Computed values

[HSE06 hybrid DFT] Sn₃Si [I4̄2d] (remark: doubtful: the k-mesh, or the interpolation on it, may be too coarse): DOS within ~0.2 eV of EF = 0.395 states/eV per atom
[TM] Pt₃Ag₅ [Cmmm], strained +4.5% in shear between [100] and [010]: DOS within ~0.2 eV of EF = 0.460 states/eV per atom